compound & system & functional & remark & d$_{min}$(C–Mo), adsorbate C to surface Mo [Å] & d$_{min}$(H–Mo), adsorbate H to surface Mo [Å] & longest carbon-hydrogen bond length in the adsorbate [Å] \\
\hline
CH$_2$ adsorbed on Mo(110) already carrying 4.5 N(CH$_3$)$_2$ adsorbates per square nanometre & slab cell with a surface area of 1.12 nm² & rev-vdW-DF2 & the layer rearranges into a higher form than its reference, and a lower one may exist & 2.17 & 1.92 & 1.19 \\